Computed values

Calculations on the etch step (*Si)3SiF + HCl(g) → (*Si)2SiClF + *SiH (HCl breaking the Si-Si back bond) on Si(111), with one H on each top Si atom (1.15 nm² cell) with r2SCAN+rVV10 yield a Si-Cl separation at the saddle point (bond formed in the reaction) of 2.73 Å, a Si-H separation at the saddle point (bond formed in the reaction) of 1.72 Å, a Cl-H separation at the saddle point (bond broken in the reaction) of 1.85 Å, a r‡(Si-Si), bond cleaved in the reaction of 2.76 Å and a minimum possible magnitude of the TS imaginary frequency of 524 cm⁻¹.
Calculations on the etch step (*N)2SiF2 + HCl(g) → (*N)SiClF2 + *NH (HCl breaking the Si-N back bond; once the site has reacted with 1 HF) on amorphous Si3N4 substrate covered with NH2 at 4.3 per nm² and NH at 4.3 per nm² (Si site with initial bond lengths Si-F 1.59, 1.61 Å and Si-N 1.73, 1.75 Å, breaking the 1.73 Å bond, 1.16 nm² cell) with r2SCAN+rVV10 (remark: one patch of a glass that a learned potential made; one site of one small amorphous model; the surface is metastable, as it has a lower form) yield a Si-Cl distance at the transition state (a bond that the reaction forms) of 2.38 Å, a N-H distance at the transition state (a bond that the reaction forms) of 1.04 Å, a scissile Cl–H bond length in the transition structure of 2.03 Å and a scissile Si–N bond length in the transition structure of 2.03 Å.
Calculations on the etch step (*O)3SiH + HCl(g) → (*O)2SiHCl + *OH (HCl breaking the Si-O back bond) on α-cristobalite SiO2(101) with 4.9 Si-H per nm² (1.63 nm² supercell) with r2SCAN+rVV10 yield a Si-Cl distance at the transition state (a bond that the reaction forms) of 2.31 Å, a O-H distance at the transition state (a bond that the reaction forms) of 1.00 Å, a scissile Cl–H bond length in the transition structure of 1.95 Å and a scissile Si–O bond length in the transition structure of 1.87 Å.